| compound | symmetry | case | theory | remark | result |
|---|---|---|---|---|---|
| Ba4Sm4Zn2Ni2Mn2Fe2O21 | P-4m2 | - | HSE06 | 4f levels left out | theoretical VBM–CBM gap 1.85 eV |
| ZnTa2N4 | Pnma | - | r²SCAN | - | density 9.87 g/cc; energy above the lowest-energy combination of other phases 101 meV atom⁻¹; atomization energy per atom 6.14 eV/atom |
| KSr5Ti4TaVN12 | P4mm | - | r²SCAN | - | magnetic moment per atom 0.00 Bohr magnetons per atom |
| In2VAsSe6 | Imma | - | r2SCAN+rVV10 | - | theoretical VBM–CBM gap 0.00 eV |
| PbZr3O2 | C2/m | - | r2SCAN+rVV10 | - | E_f -2.06 eV/atom |
| Cu3ZrO5 | P-1 | - | r²SCAN | - | cell volume per atom 10.9 A^3/atom |
| Al2TeSe | P63mc | - | r2SCAN+rVV10 | - | cell volume per atom 28.1 A^3/atom |
| CuSe4S2Br2 | P-1 | (011)-oriented surface | r2SCAN+rVV10 | - | specific surface energy 0.17 J m⁻² |
| GaSi | F-43m | - | r²SCAN | - | cell volume per atom 21.9 A^3/atom |
| Zr4Sb2O13 | C2/c | - | r²SCAN | - | shear modulus of elasticity 84 GPa; tensile modulus 218 GPa |
| ScAlZrSe5 | P63mc | - | r2SCAN+rVV10 | - | magnetic moment per atom 0.00 Bohr magnetons per atom |
| NaZn2Po2 | C2/m | spin polarisation off | r²SCAN | - | density 5.67 g/cc; atomization energy per atom 2.04 eV/atom |